Simulation summary

La3Ag2Zn2Si4 (Immm, #71) | r²SCAN | K0 85 GPa
CuMn4GaS8 (F-43m) | r²SCAN | K0 84 GPa
aluminum monoxycarbide (Al2CO) (Pna2_1, #33) | r2SCAN+rVV10 | K0 167 GPa
RuRh4 (R-3m) | r²SCAN | K0 293 GPa
Cu7Al (Fm-3m, #225) | r²SCAN | K0 156 GPa
KCu8As4 (I4/m) | r²SCAN | K0 74 GPa
ScPt2 (Fd-3m) | r²SCAN | K0 197 GPa
Zn3In2S6 (P3m1, #156) | r2SCAN+rVV10 | K0 68 GPa
Hf3ZrBN3 (Pm-3m, #221) | r²SCAN | K0 246 GPa
ScCoRu (Imma) | r²SCAN | K0 158 GPa
neodymium oxysulfide (Nd2O2S) (P-3m1, #164) | r2SCAN+rVV10 | K0 119 GPa
Sr5CrN5 (C2/m) | r2SCAN+rVV10 | K0 50 GPa